Simulation summary

compound  system  method  remark  result
interstitial H near the interface of orthorhombic HfO2(100) on amorphous SiO2  4.0 Å into the orthorhombic HfO2 from interface 2, bonded to 1 O at charge +1, bonded to 3 Hf at charge -2  TASK  one site in one model; one charge is only metastable; its depth differs with its charge; the same calculation in HSE06 missed its lab check  defect charge transition energy (-1/-2) above the valence band edge of orthorhombic HfO2 5.90 eV
H atom in an interstitial position near the boundary between orthorhombic HfO2(100) and amorphous Al2O3  z = 3.6 Å into a-Al2O3 (z = 0 at interface 1), nearest bonded atoms 1 O at q = +1 and 2 Al at q = -1  hybrid DFT (HSE06)  one site in one model; includes a wider rearrangement of the stack; this method missed its lab check  defect charge transition energy (+1/-1) above the valence band edge of orthorhombic HfO2 4.02 eV; (+1/-1) thermodynamic charge transition level referenced to the conduction-band minimum of orthorhombic HfO2, positive downward 2.01 eV; thermodynamic charge-state transition energy (+1/-1) measured from the valence band top of amorphous Al2O3 3.58 eV; trap depth below the conduction band of amorphous Al2O3, +1/-1 transition 1.86 eV